DFT results

KTlPb2Br6 (space group R3) by PBEsol => hole effective mass (harmonic mean over directions) 0.406 m0, Hill-averaged shear modulus GH 4.86 GPa, VRH-averaged elastic modulus E 13.50 GPa, C11 29.44 GPa, C12 20.42 GPa
NaRbKSb (space group F-43m) by HLE17 (remark: doubtful) => hole effective mass (harmonic mean over directions) 2.688 m0